DFT results

crystal & system & theory & remark & result \\
\hline
adsorbate-free amorphous Al$_2$O$_3$ & one impact of a neutral 35 eV Ar atom, 0 K slab, normal-incidence trajectory whose line lies 0.79 Å from O 0.6 Å under the top and 0.88 Å from Al 1.2 Å under the top & r2SCAN molecular dynamics & not checked against measurements; one trajectory, not a mean; a learned potential made the glass & kinetic energy retained by the reflected argon 1.98 eV; final-to-initial energy ratio of scattered Ar 5.6 %; exit angle of the scattered Ar from the surface normal 46 degrees; deflection angle of the reflected Ar from its incoming direction 134 degrees \\
free monolayer of h-BN & one impact of a neutral 35 eV Ar atom, incident along the normal, aimed at a point 0.1 Å from the middle of the widest gap between the top atoms, on a line that passes 1.35 Å from N at the top and 1.38 Å from B at the top, slab at 0 K & r2SCAN molecular dynamics & not checked against measurements; one trajectory, not a mean & kinetic energy retained by the reflected argon 1.92 eV; final-to-initial energy ratio of scattered Ar 5.5 %; exit angle of the scattered Ar from the surface normal 4 degrees; deflection angle of the reflected Ar from its incoming direction 176 degrees \\
bare W(110) plus 14.2 F/nm² & one impact of a neutral 25 eV Ar atom, incident along the normal, aimed at a point 0.1 Å from the middle of the widest gap between the top atoms, on a line that passes 1.92 Å from F 1.6 Å above the top and 1.74 Å from F 1.2 Å above the top, slab at 0 K & r2SCAN molecular dynamics & not checked against measurements; one trajectory, not a mean & kinetic energy retained by the reflected argon 8.98 eV; final-to-initial energy ratio of scattered Ar 35.9 %; exit angle of the scattered Ar from the surface normal 11 degrees; deflection angle of the reflected Ar from its incoming direction 169 degrees \\
single-layer WSe$_2$ & one impact of a neutral 15 eV Ar atom, normal incidence, aimed 0.1 Å from the highest atom (Se), path passing 0.10 Å from Se at the top and 1.81 Å from W 1.7 Å below the top, slab at 0 K & r2SCAN molecular dynamics & not checked against measurements; one trajectory, not a mean & kinetic energy retained by the reflected argon 2.54 eV; final-to-initial energy ratio of scattered Ar 17.0 %; exit angle of the scattered Ar from the surface normal 14 degrees; deflection angle of the reflected Ar from its incoming direction 166 degrees \\
fluorinated monoclinic HfO2(-111), with 18.3 F per nm² & one impact of a neutral 75 eV Ar atom, incident along the normal, aimed at a point 0.1 Å from the highest atom, which is F, on a line that passes 0.08 Å from F 1.8 Å above the top and 0.69 Å from Hf at the top, slab at 0 K & RPBE molecular dynamics & not checked against measurements; the slab relaxed to another structure in this functional; one trajectory, not a mean & kinetic energy retained by the reflected argon 0.78 eV; final-to-initial energy ratio of scattered Ar 1.0 % \\
bare MgO(100) surface & one impact of a neutral 50 eV Ar atom, incident along the normal, on a line that passes 0.62 Å from O at the top and 1.48 Å from Mg at the top, slab at 0 K & r2SCAN molecular dynamics & not checked against measurements; one trajectory, not a mean & kinetic energy retained by the reflected argon 1.47 eV; final-to-initial energy ratio of scattered Ar 2.9 %; exit angle of the scattered Ar from the surface normal 13 degrees; deflection angle of the reflected Ar from its incoming direction 167 degrees; kinetic energy of the Mg ejected from the front 1.74 eV; exit angle of the Mg ejected from the front (from the normal) 74 degrees \\
substrate-free graphene & one impact of a neutral 50 eV Ar atom, θ = 0°, trajectory passing 1.10 Å from one outermost C and 1.11 Å from a second outermost C, substrate at 0 K & r2SCAN molecular dynamics & not checked against measurements; one trajectory, not a mean & kinetic energy retained by the reflected argon 1.55 eV; final-to-initial energy ratio of scattered Ar 3.1 %; exit angle of the scattered Ar from the surface normal 35 degrees; deflection angle of the reflected Ar from its incoming direction 145 degrees \\
rearranged form of amorphous Si3N4 with F and NH & one impact of a neutral 35 eV Ar atom, incident along the normal, aimed at a point 0.1 Å from the middle of the widest gap between the top atoms, on a line that passes 0.24 Å from H 1.7 Å below the top and 0.37 Å from N 2.5 Å below the top, slab at 0 K & r2SCAN molecular dynamics & not checked against measurements; the slab is thin for this impact; one trajectory, not a mean; a learned potential made the glass & kinetic energy retained by the reflected argon 3.00 eV; final-to-initial energy ratio of scattered Ar 8.6 %; exit angle of the scattered Ar from the surface normal 22 degrees; deflection angle of the reflected Ar from its incoming direction 158 degrees \\